low-cristobalite SiO₂ (101) facet terminated by single silanols at 4.9/nm², surface Si atom (bonded to 3 O, and to Si of the adsorbate; 1.4 Å below the adsorbate-free surface's top heavy atom) beside reacted SiCl2 (turned into Cl2HOSi (with OH from the slab, on Si)), coverage = 0.61/nm2 by PBEsol ΔSCF on r2SCAN+rVV10 geometries (remark: its lab check passed, but had no case like this; other products may be lower) → core-level Si 2p3/2 binding energy (from the vacuum level of the adsorbate-free surface, calibrated to one measured line) 107.74 eV, core-level Si 2p3/2 binding-energy shift (relative to the substrate's own line) -0.67 eV